First-principles data

Q: What does r2SCAN+rVV10 give for the reaction Ru(EtCp)2 → C14H17Ru* + H* (by C-H scission; Ru(EtCp)2 = bis(ethylcyclopentadienyl)ruthenium) at a full inhibitor layer of butylsilane (bound by SiH3(nBu) → SiC4H11* + ½ H2; 6.1 per nm²), less one molecule per cell, on clean (111) facet of Cu (1.48 nm² of surface per supercell) (remark: an unconfirmed saddle)?
A: The Bader charge of the reacting Cu atom at the transition state is 0.18 e, the Bader charge of the reacting C atom at the transition state is -0.18 e and the Bader charge of the reacting H atom at the transition state is -0.14 e.